Computed values

Compound, Symmetry, System, Functional, Result
ruthenium monosilicide, No. 221, Sn_i migration, r²SCAN, q_Bader(Sn) at the transition state 0.24 e; μ(Sn) at the transition state 0 μB; transition-state relaxation volume 38.5 Å^3; shortest Sn-Si interatomic distance at the saddle point 2.31 angstrom; shortest Sn-Ru interatomic distance at the saddle point 2.39 angstrom
zinc-blende ZnS, -, "Sn_Zn, charge +2, atom: Sn with 4 S at 2.42 Å, part of the defect", r²SCAN, net Bader charge on Sn in the ground state 1.55 e
rhodium silicide, No. 62, "Sn diffusing by the vacancy mechanism, at a Si lattice site with a paired Si vacancy, cell axes ordered b < a < c", r²SCAN, q_Bader(Sn) at the transition state 0.72 e; μ(Sn) at the transition state 0 μB; transition-state relaxation volume 7.2 Å^3; shortest Sn-Rh interatomic distance at the saddle point 2.57 angstrom; shortest Sn-Si interatomic distance at the saddle point 2.71 angstrom
niobium carbide, No. 225, "Sn diffusing by the vacancy mechanism, replacing carbon, with a carbon-site vacancy as its partner", r²SCAN, "tin Bader net charge in the minimum-energy state -0.52 e; m_Sn, lowest-energy state 0 μB; relaxation volume in the lowest-energy state 18.8 Å^3; shortest Sn-Nb distance in the lowest-energy state 2.52 angstrom; shortest Sn-C distance in the lowest-energy state 3.16 angstrom"